Calculated properties

| Crystal | Symmetry | System | Method | Remark | Result | experimental value |
|---|---|---|---|---|---|---|
| SrGeNb2O8 | C2/m | - | CHGNet 0.3.0 (machine-learned potential) | - | volume 15.8 A^3/atom | - |
| AlSe | P6_3/mmc | - | HSE06+D3(BJ) | doubtful: it includes the strain energy of another functional's geometry | formation enthalpy -0.46 eV/atom | - |
| Pb6S3SeTe2 | C2/m | - | HSE | - | lowest optical phonon frequency at Γ (imaginary shown as negative) -35.04 cm⁻¹ | - |
| In2ZnTe4 | P-42m | - | LDA (VWN) | - | calculated smallest direct gap 0.578 eV | In2ZnTe4 (phase not stated): smallest direct gap = 1.9 eV (85 K, unpolarized, reflection) |
| AuSr2As | Fm-3m | - | GGA-PBEsol | - | volume 26.4 A^3/atom | - |
| MoRb2H4Br2 | I4/mmm | - | PBEsol+SOC | - | electronic DOS in a window of about ±0.2 eV centered on the Fermi energy 0.541 states/eV per atom; largest on-site spin moment 1.741 μB; magnitude of the largest atomic orbital magnetic moment 0.396 μB | - |
| Al3InSb4 | P-43m | at 1 GPa | GGA-PBEsol | - | calculated Eg 0.88 eV | - |
| CsCd4Bi3 | P4/mmm | - | r²SCAN | - | electronic DOS in a window of about ±0.2 eV centered on the Fermi energy 0.107 states/eV per atom | - |